First-principles data

- BS2 (No. 14), silicon dopant on a boron site (Si_B) (site 1 of 2), 1 out of 16: HSE06+D3(BJ) calculated maximum gap around the Fermi energy 1.726 eV, calculated E_LUMO − E_HOMO 0.948 eV, total magnetization of the cell 1 μB, largest local magnetic moment (spin contribution) 0.142 μB
- ZnN4H8Cl2 (C2/m), Se substituting for Cl, 1 in 6: GW (G0W0 from r2SCAN) calculated maximum gap around the Fermi energy 3.392 eV, calculated E_LUMO − E_HOMO 2.379 eV